CrFe2PtN in P4/mmm | DFT (r2SCAN) | site moments (Cr): -2.34 μB | site moments (Fe): 2.76 μB | site moments (Pt): 0.26 μB | site moments (N): 0.06 μB
CrInSe2 in R3m | DFT (r2SCAN) | site moments (Cr): 3.00 μB